First-principles data

r2SCAN gives the (211) facet of Si3(BO3)4 (I-43d, cubic) (remark: may be polar) a surface energy of 1.39 J m-2.
HSE06 predicts that half-Heusler NbIrGe (F-43m, cubic) has a formation energy of -0.82 eV/atom.
r2SCAN+rVV10 predicts that NiSeS (F-43m, cubic) has a V/N of 18.3 Å3/atom.
r2SCAN gives half-Heusler TiNiGe (F-43m) a V/N of 14.8 Å3/atom.
r2SCAN predicts that scandium monocarbide (ScC) (Pmmn, orthorhombic) has a V/N of 12.5 Å3/atom.
r2SCAN gives tribasic sodium phosphate (Na3PO4) (R3c, rhombohedral) a calculated bandgap energy of 4.91 eV.
Meep, on r2SCAN gives delafossite copper(I) aluminate (R-3m, rhombohedral) (gap: own, wavelength: 348, period: 100, width: 30, height: 150) an ER of the wire-grid polarizer (WGP) at 348 nm of 15.9 dB and a 348 nm transmittance as a wire-grid polarizer of 71 %.
HSE06 predicts that Al3AsP2 (I-4m2, tetragonal) has a V/N of 21.3 Å3/atom.
r2SCAN predicts that ThSn2O6 (Pca21) has a calculated bandgap energy of 2.25 eV.
r2SCAN predicts that Tl2AlTa2VO10 (Pna2_1, orthorhombic) has a magnetic moment of 0.00 μB/atom.
r2SCAN+U gives KNiO2 (P-3m1, trigonal) a formation energy of -1.13 eV/atom.
r2SCAN predicts that RuBe4Si (F-43m) has an incompressibility of 199 GPa.